Calculated properties

1. CaAgAs [#189], -0.8% biaxial strain in the (0001) plane: DFT (PBE) calculated band gap 0.00 eV
2. ordered Sn₀.₁₂₅Ge₀.₁₂₅Si₀.₇₅ [#8], -0.8% biaxial strain in the (010) plane: DFT (PBE) mean atomic volume 22.3 Å³/atom
3. Bi3Sb [R3m], +0.5% biaxial strain in the (0001) plane: DFT (PBEsol) mean atomic volume 33.5 Å³/atom
4. ordered W₀.₅Mo₀.₅SeTe [#187], +2.25% uniaxial strain along [1-100]: optB88-vdW electron effective mass m* 0.49 m_0
5. Al3AsSb2 [P-4m2], +2.25% uniaxial strain along [001], other dimensions held: TPSS calculated band gap 0.85 eV
6. SnWS4 [P2/m]: rev-vdW-DF2 (remark: doubtful) density of states within about 0.2 eV of the Fermi energy 0.258 states/eV per atom
7. ordered GaP₀.₇₅As₀.₂₅ [#25]: DFT-LDA electron effective mass m* 0.34 m_0
8. SiGeN₂O [#4]: r2SCAN meta-GGA lattice constant a 5.359 Å, unit-cell parameter b 4.982 Å, c-axis lattice parameter 5.378 Å, mass per unit volume 3.745 g/cm3, average nearest-neighbor distance ⟨d_NN⟩ 1.692 Å, conventional-cell β 116.7 degrees